At the rev-vdW-DF2 level, the reaction Rh(CH2CHCH2)(CO)2* → Rh(CH2CHCH2)(CO)* + CO* on Rh(100) (remark: this method missed its lab check; it probably has a faster way to split) shows an activation barrier from the adsorbed reactant of 0.15 eV and an energy of the transition state relative to the gas-phase reactant of -3.58 eV. According to rev-vdW-DF2, the reaction AlCpI* → Al(Cp)* + I* on Al/Cu-terminated η2-CuAl(001) (axes b < c < a) (remark: this method missed its lab check; an adsorbate has partly split) has an activation barrier from the adsorbed reactant of 0.33 eV. According to rev-vdW-DF2, bond scission in adsorbed SiCl3CH3 yielding SiCl2CH3* + Cl* on the Ni/Si termination of NiSi(010) (Miller indices for b < a < c) (remark: this method missed its lab check) has an activation barrier from the adsorbed reactant of 0.76 eV and an energy of the transition state relative to the gas-phase reactant of 0.34 eV. According to r2SCAN+rVV10//rev-vdW-DF2, the reaction AlH2I* → AlHI* + H* on Al-terminated NiAl(100) (remark: the same calculation in rev-vdW-DF2 missed its lab check) has an activation barrier from the adsorbed reactant of 0.59 eV and an energy of the transition state relative to the gas-phase reactant of -2.58 eV. According to r2SCAN+rVV10//rev-vdW-DF2, the reaction cyclo[CH(O)CH2CH2CHCHCH2CH2CH]* → cod* + O* on Ir(100) (cod: 1,5-cyclooctadiene) (remark: the same calculation in rev-vdW-DF2 missed its lab check) has an activation barrier from the adsorbed reactant of 0.92 eV. At the RPBE//rev-vdW-DF2 level, the reaction Mo(PhMe)2* → Mo(cyclo[C(CH2)CHCHCHCHCH])(PhMe)* + H* on Mo(110) precovered with 9.1 NH per nm² (1.75 nm² cell) (remark: the layer has a lower arrangement that the search missed; the barrier may be too high, as the path starts above the reactants' lowest state; the layer rearranges into a higher form than its reference, and a lower one may exist; the reactant is unbound in this method, so this means little) shows an activation barrier from the adsorbed reactant of 0.95 eV. At the RPBE//rev-vdW-DF2 level, the reaction Ru(CH3)Cp(CO)2* → Ru(CH3)(CO)2* + (Cp)* on Ru(0001) precovered with 7.5 NH per nm² (1.59 nm² surface supercell) (remark: the layer has a lower arrangement that the search missed; DFT didn't follow the whole path; an earlier saddle may be higher; the reactant is unbound in this method, so this means little) shows an activation barrier from the adsorbed reactant of 2.03 eV. According to optB88-vdW//rev-vdW-DF2, the reaction AlBr2I* → AlBr2* + I* on Al-terminated D023-ZrAl3(110) (remark: the same calculation in rev-vdW-DF2 missed its lab check; the saddle is mainly another motion than the bond's breaking) has an activation barrier from the adsorbed reactant of 0.04 eV and an energy of the transition state relative to the gas-phase reactant of -2.39 eV. According to RPBE//rev-vdW-DF2, the reaction Ru(CH3C(CH)C(CH2)CH3)* → Ru* + CH3C(CH)C(CH2)CH3* on Al/Ru-terminated RuAl(110) has an activation barrier from the adsorbed reactant of 0.85 eV. According to RPBE//rev-vdW-DF2, the reaction Ta(CH3NCH2)(N(CH3)2)4* → Ta(N(CH3)2)4* + CH3NCH2* on N-terminated ε-TaN(10-11) has an activation barrier from the adsorbed reactant of 0.14 eV. At the rev-vdW-DF2 level, the SiHCl2–Cl bond-breaking step SiHCl3* → SiHCl2* + Cl* on Si-terminated CoSi2(111) with 1.8 PF3 nm⁻² preadsorbed (1.12 nm² surface supercell) (remark: this method missed its lab check on clean surfaces' barriers) shows an activation barrier from the adsorbed reactant of 1.18 eV, a reverse activation barrier from the separately adsorbed products of 1.77 eV, an energy of the transition state relative to the gas-phase reactant of 0.69 eV and an energy of the transition state less that on the clean surface, both relative to the gas of 0.06 eV. According to RPBE//rev-vdW-DF2, the reaction Ti(cyclo[CCHCHCHCH])(CH3)2(Cp)* → Ti(CH3)2(Cp)* + cyclo[CCHCHCHCH]* on Si-terminated C49-TiSi2(021) (axes a < c < b) (remark: DFT didn't follow the whole path) has an activation barrier from the adsorbed reactant of 1.23 eV.